Computed values

## Ir4Ga3Si in Im-3m
r²SCAN results
remark: the magnetic order is undecided
net magnetization: 0.12 μB per atom

## 0.072% Mg-doped Cu with 200 nm grains and Σ5(310) GBs
VASP (PBEsol) with Borisov's relation results
solute concentration in the grain interior: 0.016 at%
ΔE (segregation): -0.882 eV
base-10 logarithm of the lifetime in hours: 2.74

## ThRhSb2 in P4/nmm
PBEsol results
formation enthalpy: -0.79 eV atom⁻¹

## Bi2Si6O15 in P6_3/m
r²SCAN results
net magnetization: 0.00 μB per atom